Computed values

Within GGA-PBEsol, CuAgSb$_{2}$O$_{4}$ (P1, triclinic) (remark: doubtful: it relaxed to a cell whose proportions differ from the given one's by over 8%) is found to have a mean electron effective mass of 0.54 m_e.
Sc6WO12 (R-3) (-1% uniaxial strain along [1-100]) was studied in GGA-PBEsol (remark: doubtful), where its mean electron effective mass equals 3.79 m_e.
Within HSE06+D3, C$_{6}$H$_{8}$O$_{4}$ (P1, triclinic) (biaxially strained by +1.2% in the (010) plane) (remark: doubtful) is found to have a mean electron effective mass of 2.61 m_e.
Within GGA-PBEsol, MgCdZn2O4 (Pmm2) is found to have a mean electron effective mass of 0.16 m_e.
Pb$_{6}$Zn$_{4}$Se$_{2}$TeS$_{7}$ (Pm, monoclinic) was studied in GGA-PBEsol (remark: doubtful), where its mean electron effective mass equals 0.26 m_e.
C$_{2}$N$_{4}$O$_{4}$S$_{3}$ (C2/c, monoclinic) was studied in HSE06+D3, where its mean electron effective mass equals 3.04 m_e.
HfAl$_{2}$F$_{8}$ (C2/m, monoclinic) (biaxially strained by -2% in the (010) plane) was studied in TM (remark: doubtful), where its mean electron effective mass equals 3.75 m_e.
C$_{13}$H$_{10}$N$_{4}$Te$_{5}$ (C2, monoclinic) ((010)-plane biaxial strain: +1.5%, cell clamped out of plane) was studied in r²SCAN+D3(BJ) (remark: doubtful), where its mean electron effective mass equals 5.65 m_e.
Within HSE, MgAl2O4 spinel (Fd-3m) (-1% biaxial strain in the (110) plane) is found to have a mean electron effective mass of 0.39 m_e.
IBr3 (P-1) (at 3 GPa) was studied in LDA (remark: doubtful), where its mean electron effective mass equals 0.26 m_e.
Ga$_{4}$Al$_{3}$P$_{2}$As$_{5}$ (Imm2, orthorhombic) was studied in r²SCAN, where its mean electron effective mass equals 0.23 m_e.
Ag$_{4}$La$_{3}$SbO$_{4}$S$_{4}$ (I4mm, tetragonal) was studied in MS2, where its mean electron effective mass equals 0.67 m_e.
beta-SnSe (+2% [001] uniaxial strain) was studied in rev-vdW-DF2 (remark: doubtful: the gap is so narrow that the bands may be inverted), where its mean electron effective mass equals 0.20 m_e.
Within r²SCAN+rVV10, CO$_{2}$ (Pa-3, cubic) (+3% [110] uniaxial strain) is found to have a mean electron effective mass of 0.71 m_e.
Ba3SrNi4O8 (Imm2) (-1% uniaxial strain along [001]) was studied in GGA-PBEsol (remark: doubtful), where its mean electron effective mass equals 1.78 m_e.
Within r²SCAN, La$_{2}$Hf$_{2}$O$_{5}$Se$_{2}$ (I4/mmm, tetragonal) is found to have a mean electron effective mass of 0.60 m_e.